Computed values

Within PBEsol, trigonal RbCdIrCl6 (P312, No. 149) is found to have a bulk modulus B of 18 GPa.
Co2Ni (I4/mmm) was studied in PET-OMat-S (machine-learned potential), where its bulk modulus B equals 174 GPa.
Within PET-OMat-S (machine-learned potential), Mo3Si4C7 (R3m) is found to have a bulk modulus B of 206 GPa.
Within PBEsol, rhombohedral SrMgPd2 (R-3m, No. 166) is found to have a bulk modulus B of 48 GPa.
trigonal ordered Hf0.5Ti1.5CAs (P3m1, No. 156) was studied in PET-MAD-S 1.6 (machine-learned potential), where its bulk modulus B equals 159 GPa.
Within MACE-MPA-0 (machine-learned potential), hexagonal HfNbCSn (P63mc, No. 186) is found to have a bulk modulus B of 177 GPa.
Within HSE06, orthorhombic ScPt2Si (Cmcm, No. 63) is found to have a bulk modulus B of 190 GPa.
tetragonal SrCoNiP2 (I-4m2, No. 119) was studied in MACE-MPA-0 (machine-learned potential), where its bulk modulus B equals 71 GPa.
Within PBEsol, BiSO (I4/mmm) is found to have a bulk modulus B of 80 GPa.
Within PET-MAD-S 1.6 (machine-learned potential), orthorhombic La3Ga4 (Immm, No. 71) is found to have a bulk modulus B of 55 GPa.
rhombohedral BaSr2Cu3As3 (R32, No. 155) was studied in r2SCAN, where its bulk modulus B equals 61 GPa.
Within PET-OMat-S (machine-learned potential), NiAu2Zn (P4mm) is found to have a bulk modulus B of 135 GPa.
Within PBEsol, monoclinic Cu2HfSSe2 (C2/m, No. 12) is found to have a bulk modulus B of 58 GPa.
Hf2ZrNi2Si3 (C2/m) was studied in PBEsol, where its bulk modulus B equals 177 GPa.
cubic ordered KI0.75Cl0.25 (Pm-3m, No. 221) was studied in r2SCAN, where its bulk modulus B equals 13 GPa.
Within PET-OMat-S (machine-learned potential), cubic ordered Mg0.25Cd0.75S (P-43m, No. 215) is found to have a bulk modulus B of 54 GPa.